Simulation summary

NbMoN (P3m1)
functional: PBEsol
elastic Debye temperature: 475.9 K

TaCuZn2 (P4mm)
functional: PBEsol
elastic Debye temperature: 333.4 K

MoRh2Zn (P4/mmm, tetragonal)
functional: LDA
elastic Debye temperature: 464.6 K

Tl4InBr5 (I4/m, tetragonal)
functional: PBEsol
elastic Debye temperature: 108.9 K